Simulation summary

r2SCAN+rVV10 run on Si(100)-(2×1), with one Cl on each dimer atom, etch step Cl2(g) → Cl (near the surface, with no covalent bond to it) + Cl (on a further Si), with none of the surface's bonds parted (the first reaction of Cl2 near the Si-Ge back bond of (*Ge)SiCl3; once the site has reacted with 2 Cl2; Ge in place of three of the site's Si neighbours), 1.18 nm² cell (remark: includes the strain of a crowded layer; the product is barely a minimum) finished: zero-point correction to ΔE_r, infinitely separated reactants to product = 0.01 eV